DFT results

## Sr₂PdAu₃Ga₄ (P4̄m2)
DFT-r2SCAN results
absorption of a small sphere in water (400 to 700 nm): 26 μm²/μm³
absorption of a small sphere in water (700 to 1350 nm): 4.1 μm²/μm³

## Ti₂V₃Ru (R3̄m)
DFT-r2SCAN results
absorption of a small sphere in water (400 to 700 nm): 11 μm²/μm³
absorption of a small sphere in water (700 to 1350 nm): 2.7 μm²/μm³

## LaMg₃ (P6₃/mmc)
DFT-r2SCAN results
absorption of a small sphere in water (400 to 700 nm): 23 μm²/μm³
absorption of a small sphere in water (700 to 1350 nm): 5.5 μm²/μm³

## ThCr2Si2-type SrCo₂Si₂
DFT-r2SCAN results
absorption of a small sphere in water (400 to 700 nm): 17 μm²/μm³
absorption of a small sphere in water (700 to 1350 nm): 8.0 μm²/μm³